Computed values

Ba$_{2}$O$_{4}$V in #69 by r²SCAN -> average volume per atom 15.2 Å3/atom
N$_{4}$UW in #123 by PET-OMat-S (machine-learned potential) -> average volume per atom 11.0 Å3/atom
(100) O$_{4}$SnV surface in #109, t$_{film}$ = 9.8 Å by GGA-PBEsol (remark: doubtful) -> surface formation energy 0.53 J/m2
Bi$_{2}$Li$_{4}$Sr in #166 by PET-MAD-S 1.6 (machine-learned potential) -> bulk elastic modulus 28 GPa
TiMo3Ge7Si in Pm, neutral Ti-on-Mo antisite (site 3 of 3), 24-atom cell by vdW-DF-cx -> density of states within about 0.4 eV of the Fermi energy 0.478 states/eV per atom
(010) BiCoCuIn surface in #26, t$_{film}$ = 16.4 Å by HSE (remark: doubtful: it includes the strain energy of another functional's geometry) -> surface formation energy 0.38 J/m2
At$_{2}$Cd in #166, nanosheet, N = 4 layers by r²SCAN+D3(BJ) -> ionization potential (IP) 6.00 eV
CdMg$_{2}$Se$_{5}$Zn$_{2}$ in #44, Sb substitutional on Se (Sb$_\text{Se}$) (next to 3 Mg and 1 Zn), 5% Sb-doped by r²SCAN -> total spin moment per cell 1 Bohr magnetons, highest spin moment of any atom 0.290 Bohr magnetons
CaLa2RhS4O2 in P-1 by r²SCAN -> formation energy -2.15 eV/atom
Be$_{2}$Cd$_{3}$SSe$_{4}$ in #44 by mBEEF (remark: doubtful: it includes the strain energy of another functional's geometry) -> formation energy -0.72 eV/atom
nickel diselenide, Br substitutional on Se (Br$_\text{Se}$) in a sheet, 3.12% Br-doped by GGA-PBEsol -> computed energy of the lowest unoccupied state relative to the highest occupied state 0.000 eV
BaSr5Sn2Te8 in Amm2 by LDA (remark: doubtful: it includes the strain energy of another functional's geometry) -> alloy formation enthalpy from the Pmm2 parent compounds Ba$_{3}$SnTe$_{4}$ and Sr$_{3}$SnTe$_{4}$ 7.138 meV/atom
V5Cr4Ni in P4/mmm by PET-OMat-S (machine-learned potential) (remark: without LO-TO splitting) -> highest-frequency Γ mode without LO–TO splitting 318 cm⁻¹
GaMg$_{14}$Sn in #187, neutral N interstitial (N$_\text{i}$), calculated in a cell of 32 atoms by HSE -> density of states within about 0.4 eV of the Fermi energy 0.348 states/eV per atom
(110) CaCu$_{2}$Mg$_{2}$ surface in #36, t$_{film}$ = 8.1 Å by LDA -> density of states within about 0.2 eV of the Fermi energy 0.561 states/eV per atom
(100) CaCd$_{2}$Cu$_{9}$ surface in #127, t$_{film}$ = 12.4 Å by LDA -> density of states within about 0.2 eV of the Fermi energy 0.302 states/eV per atom
Ba$_{3}$Ge$_{2}$O$_{9}$Si in #166 by r²SCAN -> electron effective mass 0.34 m_0
Hg8MgCdSe8Te2 in C2 by PET-MAD-S 1.6+D3(BJ) (machine-learned potential) -> formation energy -0.38 eV/atom
MgO$_{4}$Zn$_{3}$ in #12 by HSE -> cell parameter a 11.10 angstrom, unit cell dimension b 6.515 angstrom, lattice constant c 5.545 angstrom, crystal density 4.712 g/cm³, avg. NN distance r$_{NN}$ 1.951 angstrom, β angle of the conventional unit cell 90.05 deg
bismuth sulfide bromide in #11, nanosheet, N = 5 layers by HSE06+D3 -> cleavage energy 0.18 J/m2
CaTaNO₂(100) slab in I4/mcm, d_slab = 10.9 Å by HSE -> ionization potential (IP) 5.72 eV
In4Al2N5As in Cm, neutral N vacancy (next to 4 In), 36-atom cell, from the pure elements by r²SCAN -> formation energy E$_{f}$ 1.73 eV
CdGeIn$_{2}$N$_{4}$ in #121, neutral Cd monovacancy (V$_\text{Cd}$), 32-atom supercell, referenced to the pure elements by GGA-PBEsol -> formation energy E$_{f}$ 3.61 eV
(110) Cu$_{3}$NiSc$_{4}$ surface in #123, t$_{film}$ = 9.0 Å by HISS -> density of states within about 0.2 eV of the Fermi energy 0.592 states/eV per atom
(11-20) LaSi$_{2}$SrZn$_{2}$ surface in #164, t$_{film}$ = 4.2 Å by WC -> density of states within about 0.2 eV of the Fermi energy 0.942 states/eV per atom
C$_{12}$Hf$_{3}$Si$_{6}$WZr$_{2}$ in #157 by LDA -> density of states within about 0.4 eV of the Fermi energy 0.254 states/eV per atom
Ag$_{3}$PSe$_{4}$ in #31, Cr substitutional on P (Cr$_\text{P}$), 1/4 substitution by GGA-PBEsol -> substitution energy 0.00 eV
SnTe$_{8}$TiZr$_{2}$ in #10, Se substitutional on Te (Se$_\text{Te}$) (next to 1 Sn, 1 Ti and 1 Zr), 1/16 substitution by LDA -> density of states within about 0.4 eV of the Fermi energy 0.446 states/eV per atom
Pt2Sn3 in P63/mmc, Cd substituting for Sn (10-fold site), 16.7% Cd by optB88-vdW -> density of states within about 0.4 eV of the Fermi energy 0.328 states/eV per atom
(11-20) platinum monoboride surface in #164, t$_{film}$ = 6.1 Å by r²SCAN+SOC -> density of states within about 0.2 eV of the Fermi energy 0.261 states/eV per atom
ScHfTaO6 in P42nm by GGA-PBEsol (remark: doubtful) -> electron effective mass 1.43 m_0
HgZnO2 in I-42d, (110) surface, 5.3 Å film by PBEsol+D3(BJ) -> electron affinity 4.28 eV